Calculations on the (10-10) surface of beta-SrCN<sub>2</sub> (4.6 Å thick layer) with r2SCAN yield an electron affinity of 2.1 eV.

With SCAN+rVV10, we obtain for the neutral oxygen vacancy in Zr<sub>4</sub>O (#221) (simulation box of 40 atoms) a density of states within about 0.4 eV of the Fermi level of 0.845 states/eV per atom.

With r2SCAN, we obtain for the (11-20) surface of PbSb2O6-type MnSb<sub>2</sub>O<sub>6</sub> (10.4 Å thick layer) an ionization energy of 6.2 eV.

With r²SCAN+D3(BJ), we obtain for RhSb<sub>3</sub>Se<sub>4</sub>S<sub>4</sub> (#12) an energy of formation of -0.3 eV/atom.

Calculations on iridium-site silver in Ti<sub>4</sub>MnIr (#123) (substituted fraction x = 1/4) with PBEsol (remark: doubtful) yield a net spin moment of the cell of 0.000 μB.

Calculations on a freestanding sheet of TiMoReS<sub>6</sub> with r2SCAN yield a lattice constant a of 3.203 Å, a lattice constant b of 16.79 Å and a height between the outermost atoms of 3.057 Å.

With LDA, we obtain for the (11-20) surface of NiCo2Ge2 (P-6m2) (7.7 Å film) (remark: not the ground state) a net moment of 0.3 μB/atom.

Calculations on the (010) surface of GeO2 (Pna21) (7.2 Å film) with r²SCAN+rVV10 yield a surface energy of 1.7 J/m2.

With r2SCAN, we obtain for the (100) surface of HfPdGa2 (Pnma) (6.5 Å film) a work function of 4.4 eV.

Calculations on the (10-10) surface of AuIn (#194) (7.4 Å thick layer) with HSE06 (remark: doubtful: it includes the strain energy of another functional's geometry) yield a surface energy of 0.6 J/m2.

With SevenNet-0 (machine-learned potential), we obtain for BaSrMgSi<sub>2</sub>O<sub>7</sub> (#4) an energy of mixing from Ba2MgSi2O7 and Sr2MgSi2O7 in the P-421m structure of 1.638 meV/atom.

Calculations on the (010) surface of GdO<sub>2</sub> (#12) (3.9 Å thick layer) with LDA+U+SOC yield a net moment of 2.3 μB/atom.

With r2SCAN, we obtain for the neutral bismuth vacancy in SrInBi<sub>2</sub> (#123) (32-atom simulation cell, with respect to the elemental phases) (remark: doubtful) a defect formation energy of 0.6 eV.

With PBEsol, we obtain for the (11-20) surface of CsO<sub>3</sub>Cl (#160) (6.3 Å thick layer) an ionization energy of 6.4 eV.

With PBEsol, we obtain for LaY<sub>3</sub>Bi<sub>2</sub>AsTe (#12) an energy of formation of -1.2 eV/atom.

Calculations on nitrogen-site phosphorus in Ca<sub>2</sub>CoNiN<sub>2</sub> (#136) (substituted fraction x = 1/8) with PBEsol yield a substitution energy of 1.9 eV.

With LDA, we obtain for ZrRhSn (#190) a density of states within about 0.4 eV of the Fermi level of 0.429 states/eV per atom.

With r2SCAN, we obtain for copper-site zinc in TaPtCu<sub>4</sub> (#216) (substituted fraction x = 1/16) a density of states within about 0.4 eV of the Fermi level of 0.396 states/eV per atom.

With r2SCAN, we obtain for tantalum-site bismuth (site 1 of 2) in Ta<sub>2</sub>TiSiC<sub>4</sub> (#156) (substituted fraction x = 1/8) a lattice constant a of 3.314 Å, a lattice constant c of 11.16 Å, a mean distance from the doped site to its 4 nearest neighbours of 2.324 Å and a change in volume per atom of 2.562 %.

Calculations on N substituting for O (site 1 of 2) in Li2H4O2BrI (Pmm2) (1 in 8) with PBEsol yield a substitution energy of 4.6 eV.

With r2SCAN, we obtain for Y<sub>3</sub>Al (#221) a volume of 27 Å³/atom.

With PBEsol, we obtain for a neutral indium-on-silver antisite defect (site 3 of 8) in AuAg<sub>8</sub>In<sub>3</sub> (#156) (simulation box of 48 atoms) (remark: doubtful) a density of states within about 0.4 eV of the Fermi level of 0.249 states/eV per atom.

Calculations on the (001) surface of γ-MnO<sub>2</sub> (#12) (15.0 Å thick layer) with PBEsol (remark: not the ground state) yield an electron affinity of 6.7 eV. In experiments on MnO2 (β, P42/mnm), the electron affinity is 5.29 eV (pyrolytic, n-type, high vacuum after heat treatment).

Calculations on the (100) surface of Pb<sub>5</sub>S<sub>3</sub>SeTe (#44) (6.4 Å thick layer) with HSE06 yield a work function of 4.4 eV.

With HSE06, we obtain for HgSrO2 (R-3m) a computed band gap of 4.0 eV.

With r²SCAN+D3(BJ), we obtain for the (10-11) surface of geikielite (MgTiO<sub>3</sub>) (8.3 Å thick layer) a surface energy of 1.8 J/m2.

With PBEsol, we obtain for Hf<sub>3</sub>ZrFe<sub>4</sub> (#123) (remark: without LO-TO splitting) a top optical phonon of 254 cm-1.

Calculations on the (10-10) surface of Ca<sub>3</sub>ZnAl<sub>3</sub>Sn<sub>2</sub> (#189) (12.6 Å thick layer) with LDA yield a work function of 3.2 eV.

With LDA, we obtain for Ba<sub>5</sub>SeS<sub>3</sub>Te (#8) (remark: doubtful: it includes the strain energy of another functional's geometry) an energy of formation of -2.2 eV/atom.

With rVV10, we obtain for selenium-site sulfur (site 1 of 4) in YPSe<sub>4</sub> (#2) (substituted fraction x = 1/16) a computed widest gap near the Fermi level of 0.917 eV and a computed gap between filled and empty levels of 0.917 eV.

Calculations on molybdenum-site vanadium (next to 4 S and 2 Te) in a sheet of Mo<sub>2</sub>S<sub>3</sub>Te (substituted fraction x = 1/12) with HISS (remark: doubtful) yield a computed widest gap near the Fermi level of 0.874 eV and a computed gap between filled and empty levels of 0.874 eV.

Calculations on the (11-20) surface of PtCu<sub>4</sub>Ga (#164) (6.2 Å thick layer) with optB88-vdW (remark: doubtful: it includes the strain energy of another functional's geometry) yield a surface energy of 1.5 J/m2.